First-principles data

PBEsol gives Hf4CN3 (space group Cmmm) (+0.75% [010] uniaxial strain) a length of lattice vector a of 6.392 angstrom, a lattice constant b of 9.106 angstrom, a length of lattice vector c of 3.191 angstrom, a density of 13.73 g cm⁻³, a mean nearest-neighbor separation of 2.254 angstrom and a shortest bond length from N to its first coordination sphere of 2.258 angstrom.
r2SCAN gives orthorhombic Cu2GeSe3 (space group Imm2) (-1% biaxial strain in the (001) plane) a length of lattice vector a of 3.946 angstrom, a lattice constant b of 11.61 angstrom, a length of lattice vector c of 5.608 angstrom, a density of 5.643 g cm⁻³, a mean nearest-neighbor separation of 2.380 angstrom and a shortest bond length from Ge to its first coordination sphere of 2.368 angstrom. Experiment gives Cu2GeSe3 (Imm2) a = 5.589, c = 5.485 Å (298 K, on the paper's own axes). Experiment gives unstrained Cu2GeSe3 (Imm2) a density of 5.57 g/cm³.
PBE predicts that K8SeS3 (space group Pm-3m) has a length of lattice vector a of 7.538 angstrom, a density of 1.891 g cm⁻³ and a mean nearest-neighbor separation of 3.255 angstrom.
LDA gives TaSiC2 (space group Pm) (biaxially strained by +2% in the (001) plane) a length of lattice vector a of 5.768 angstrom, a lattice constant b of 3.246 angstrom, a length of lattice vector c of 12.93 angstrom, a density of 7.994 g cm⁻³, a mean nearest-neighbor separation of 1.931 angstrom and a shortest bond length from Si to its first coordination sphere of 1.859 angstrom.
PBE+D3(BJ) predicts that SnSSe (space group P3m1) (P3m1 atomic arrangement with 20% mixed pairs) has a length of lattice vector a of 3.749 angstrom, a length of lattice vector c of 29.47 angstrom, a density of 5.316 g cm⁻³ and a mean nearest-neighbor separation of 2.650 angstrom.
PBEsol gives Rh5Ga2As (space group Pbam) a length of lattice vector a of 5.386 angstrom, a lattice constant b of 10.13 angstrom, a length of lattice vector c of 4.024 angstrom, a density of 11.03 g cm⁻³, a mean nearest-neighbor separation of 2.456 angstrom and a shortest bond length from Ga to its first coordination sphere of 2.479 angstrom.
r2SCAN predicts that a two-dimensional crystal of CdGeBr6 has a length of lattice vector a of 6.737 angstrom, a mean nearest-neighbor separation of 2.537 angstrom and a thickness d from the bottommost to the topmost atom of 2.956 angstrom.
rev-vdW-DF2 predicts that Ti3ReTe8 (space group P-6m2) (at a pressure of 0.5 GPa) has a length of lattice vector a of 3.697 angstrom, a length of lattice vector c of 26.79 angstrom, a density of 7.073 g cm⁻³, a mean nearest-neighbor separation of 2.761 angstrom and an average of the 3 shortest interatomic distances from the Te site of 2.762 angstrom.
PBE+U predicts that Lu3Gd2Si3 (space group P6_3/mcm) has a length of lattice vector a of 8.361 angstrom and a length of lattice vector c of 6.355 angstrom.
PBE predicts that Fe4PtNi3 (space group C2/m) (biaxially strained by +0.5% in the (001) plane) has a length of lattice vector a of 8.206 angstrom, a lattice constant b of 3.643 angstrom, a length of lattice vector c of 7.204 angstrom, a density of 10.23 g cm⁻³, a mean nearest-neighbor separation of 2.505 angstrom and a shortest bond length from Fe to its first coordination sphere of 2.479 angstrom.
PBE+U gives MgCoCrO4 (space group Pnma) a length of lattice vector a of 8.716 angstrom, a lattice constant b of 2.878 angstrom and a length of lattice vector c of 10.35 angstrom.
PBE predicts that Ba2ZrTiO6 (space group Pmm2) (biaxially strained by -2.25% in the (001) plane) has a length of lattice vector a of 4.054 angstrom, a lattice constant b of 8.012 angstrom, a length of lattice vector c of 4.346 angstrom, a density of 5.995 g cm⁻³, a mean nearest-neighbor separation of 2.129 angstrom and a shortest bond length from O to its first coordination sphere of 1.809 angstrom.